Computed values

rev-vdW-DF2//r²SCAN+rVV10 predicts that the reaction [C4H9O3P]H* + MoF6 → [C4H9O3P]MoF5* + HF at a full inhibitor layer of butylphosphonic acid (bound by BuPO3H2 → PC4H10O3* + ½ H2; 5.9 per nm²) on bare Mo(110) (1.54 nm² cell) (remark: not checked against measurements; from a constrained structure, not a true saddle; its electronic state is in doubt) has a transition-state energy referenced to the reactants at infinite separation of 3.55 eV.
transition-state theory on optB88-vdW//r²SCAN+rVV10 predicts that the reaction [C2H5O]* + HfCl4 → Cl* + [C2H5O]HfCl3 at a full inhibitor layer of ethanol (bound by EtOH + OH* → C2H5O* + H2O; 5.6 per nm²), less one molecule per cell, on Cu2O(100) with a bridging OH density of 5.6 nm⁻², as a model of the native oxide on Cu (1.43 nm² periodic slab, gas held at 10 Pa) (remark: not checked against measurements; from a constrained structure, not a true saddle; the top may be a constrained point on the way into the layer; with estimated vibrations) has a log10 k_fwd (k_fwd in s⁻¹, adsorbed reactant) at 250 °C of 4.5.
r²SCAN+rVV10 gives the reaction Ru(acac)2(CO)2 → Ru(acac)(CO)2* + acac* (Ru(acac)2(CO)2 = bis(acetylacetonato)dicarbonylruthenium) on clean Pt(111) surface (1.67 nm² of surface per supercell) (remark: this method missed its lab check on barriers; a higher saddle may lie on the way; its electronic state is in doubt; the adsorbed molecule has a nearly broken bond; the saddle may be that of another motion) an activation energy E_a referenced to the adsorbed state of 1.05 eV.
transition-state theory on optB88-vdW//r²SCAN+rVV10 gives the reaction O-H* + MoO2Cl2 → O-MoO2Cl* + HCl at a full inhibitor layer of pinacolborane (bound by HBpin + H* → BC6H12O2* + H2; 2.7 per nm²), less one molecule per cell, on amorphous Al2O3 with 7.2 OH/nm² (1.11 nm² periodic slab, gas held at 10 Pa) (remark: not checked against measurements; one patch of a glass that a learned potential made; the slab has a lower form; with estimated vibrations) an E_a(from adsorbed state, 400 °C) in the Arrhenius rate law of 0.84 eV, a log10 k_fwd (k_fwd in s⁻¹, adsorbed reactant) at 400 °C of 6.9 and a lg of the reactive collision probability at the surface at 400 °C of -1.1.
r²SCAN+rVV10 predicts that the reaction Ru(dmpd)2 → C14H21Ru* + H* (by C-H scission; Ru(dmpd)2 = bis(2,4-dimethylpentadienyl)ruthenium) at a full inhibitor layer of butanethiol (bound by BuSH → C4H9S* + ½ H2; 6.1 per nm²), less one molecule per cell, on clean Cu(111) surface (1.48 nm² of surface per supercell) (remark: a surface atom is drawn up, over an unknown barrier; an unconfirmed saddle) has a length of the reacting C–H bond in the transition-state structure of 1.66 angstrom, a length of the reacting H–Cu bond in the transition-state structure of 1.52 angstrom and a length of the reacting C–Cu bond in the transition-state structure of 2.20 angstrom.
transition-state theory on ωB97M-V//r²SCAN+rVV10 gives the reaction MoO2(acac)* + H2 → MoHO2* + Hacac on amorphous WO3 with 4.1 OH per nm² (a model of tungsten's native oxide), carrying the product of MoO2(acac)2 → MoO2(acac)* + acac* (1.46 nm² periodic slab, gas held at 10 Pa) (remark: not checked against measurements; one patch of a glass that a learned potential made; the precursor's own reaction is doubtful) an E_a(from adsorbed state, 250 °C) in the Arrhenius rate law of 1.29 eV, a log10 k_fwd (k_fwd in s⁻¹, adsorbed reactant) at 250 °C of -2.3, a lg(k_rev/s⁻¹), T = 250 °C of 10.5 and a lg of the reactive collision probability at the surface at 250 °C of -15.1.
r²SCAN+rVV10 gives the reaction O-H* + MoCl5 → O-MoCl4* + HCl at a full inhibitor layer of (dimethylamino)dimethyl(3,3,3-trifluoropropyl)silane (bound by SiMe2(C2H4CF3)(NMe2) + H* → SiC5H10F3* + C2H7N; 2.1 per nm²) on amorphous SiO2 with 4.1 OH/nm² (1.45 nm² of surface per supercell) (remark: an unconfirmed saddle; one patch of a glass that a learned potential made; the slab has a lower form) a length of the reacting H–Cl bond in the transition-state structure of 1.44 angstrom, a length of the reacting Mo–O bond in the transition-state structure of 1.93 angstrom, a minimum reacting O-H separation at the transition state among 3 of 0.99 angstrom, a d(O–H)_TS, longest of 3 reacting pairs of 1.63 angstrom and a length of the reacting Mo–Cl bond in the transition-state structure of 2.65 angstrom.
transition-state theory on r²SCAN+rVV10 predicts that the reaction HfCl4 → HfCl3* + Cl* on germanium (100) surface, 2×1 dimer reconstruction, with one hydrogen atom on each dimer atom (1.28 nm² periodic slab, gas held at 10 Pa) (remark: this method missed its lab check on sticking probabilities; the product can fall back, so it assumes a further step that takes 1 s; with estimated vibrations) has a log₁₀ of the net reaction rate per surface site (s⁻¹) at 150 °C, side reactions ignored of -22.0, a log₁₀ of the net reaction rate per surface site (s⁻¹) at 250 °C, side reactions ignored of -20.4, a log₁₀ of the net reaction rate per surface site (s⁻¹) at 350 °C, side reactions ignored of -19.2 and a log₁₀ of the net reaction rate per surface site (s⁻¹) at 450 °C, side reactions ignored of -18.4.
rev-vdW-DF2//r²SCAN+rVV10 predicts that the reaction N-H* + MoCl5 → N-MoCl4* + HCl on aminated monoclinic HfO2(001) with 3.8 × 10¹⁴ cm⁻² bridging NH2 and 3.8 × 10¹⁴ cm⁻² bridging OH (1.06 nm² of surface per supercell) (remark: not checked against measurements; other bonds change too; the slab has a lower form) has an adsorbed-product state energy with respect to the isolated reactants of -1.95 eV, an energy of the separated products relative to the separated reactants of -1.44 eV and a desorption energy of the gaseous by-product of 0.51 eV.
rev-vdW-DF2//r²SCAN+rVV10 gives the reaction MoH(C5H5)2* + H2 → MoH2(C5H5)2* + H* (with that H on an atom that held the fragment, and then MoC10H12 leaves to the gas) on amorphous TiO2 with 4.1 OH per nm², carrying the product of O-H* + MoCp2H2 → O-MoH(C5H5)2* + H2 (1.46 nm² cell) (remark: not checked against measurements; one patch of a glass that a learned potential made) an adsorbed-product state energy with respect to the isolated reactants of -0.71 eV, an energy of the separated products relative to the separated reactants of 0.38 eV and a desorption energy of the gaseous by-product of 1.08 eV.
rev-vdW-DF2//r²SCAN+rVV10 predicts that tricarbonyl(trimethylenemethane)ruthenium adsorbed on a full inhibitor layer of butanethiol (bound by BuSH → C4H9S* + H*; 4.4 per nm²), less one molecule per cell, on clean NiSi(010) (Pnma setting, b the shortest axis) (1.13 nm² of surface per supercell) (remark: not checked against measurements; a better pose may have been missed; includes a rearrangement of the surface; the reference layer relaxed to a lower form; the slab has a lower form) has an energy of molecular adsorption, with negative values meaning bound of -0.20 eV.
optB88-vdW//r²SCAN+rVV10 gives the reaction SiH2(NEt2)2 → C8H21N2Si* + H* (by C-H scission; SiH2(NEt2)2 = bis(diethylamino)silane) at a full inhibitor layer of butanethiol (bound by BuSH → C4H9S* + ½ H2; 5.7 per nm²) on clean Ru(0001) surface (1.57 nm² of surface per supercell) (remark: not checked against measurements; the inhibitors move aside, over an unknown barrier) an adsorbed-product state energy with respect to the isolated reactants of 2.07 eV.
optB88-vdW//r²SCAN+rVV10 gives the reaction RuH(dmpd)* + H2 → RuH2* + Hdmpd on Si(100)-(2×1), with one H on each dimer atom, carrying the product of Si-H* + Ru(dmpd)2 → Si-Ru(dmpd)* + Hdmpd (with further changes of bonds) (1.18 nm² of surface per supercell) (remark: not checked against measurements; a higher saddle may lie on the way; other bonds change too; the precursor's own reaction is doubtful) a transition-state energy referenced to the reactants at infinite separation of 0.86 eV.
rev-vdW-DF2//r²SCAN+rVV10 predicts that the reaction Hf(NMe2)4 → C8H23HfN4* + H* (by C-H scission, on the surface's metal atoms; Hf(NMe2)4 = tetrakis(dimethylamido)hafnium) on bare tetragonal W2N(001), of the β-Mo2N type (1.46 nm² cell) (remark: r2SCAN+rVV10 missed its lab check on barriers; its electronic state is in doubt; the slab has a lower form) has an activation energy E_a referenced to the adsorbed state of 0.49 eV and a transition-state energy referenced to the reactants at infinite separation of -3.60 eV.
ωB97M-V//r²SCAN+rVV10 predicts that the reaction N-H* + Ru(EtCp)2 → N-Ru(EtCp)* + EtCpH (Ru(EtCp)2 = bis(ethylcyclopentadienyl)ruthenium) at a full inhibitor layer of octylphosphonic acid (bound by OctPO3H2 + NH2* → PC8H18O3* + NH3; 4.3 per nm²) on amorphous Si3N4 with 4.3 NH2 and 4.3 NH per nm² (1.16 nm² cell) (remark: not checked against measurements; from a constrained structure, not a true saddle; its edge-sharing tetrahedra may be unusually reactive; one patch of a glass that a learned potential made; other bonds change too; the slab has a lower form) has a transition-state energy referenced to the reactants at infinite separation of 7.34 eV, an activation energy E_a referenced to the adsorbed state of 8.07 eV and a transition-state energy difference between the inhibited and uninhibited surfaces (inhibited − uninhibited, each at its best site) of 5.36 eV.
optB88-vdW//r²SCAN+rVV10 gives the reaction O-H* + HfCl4 → O-HfCl3* + HCl at a full inhibitor layer of butanethiol (bound by BuSH + OH* → C4H9S* + H2O; 5.8 per nm²) on hydroxylated hexagonal La2O3(0001), with 10.0 OH per nm² (1.20 nm² cell) (remark: not checked against measurements; a higher saddle may lie on the way; from a constrained structure, not a true saddle; other bonds change too; the slab has a lower form; the surface has many forms, and lower ones may exist) a transition-state energy referenced to the reactants at infinite separation of 1.82 eV, an activation energy E_a referenced to the adsorbed state of 2.29 eV and a transition-state energy difference between the inhibited and uninhibited surfaces (inhibited − uninhibited, each at its best site) of 4.13 eV.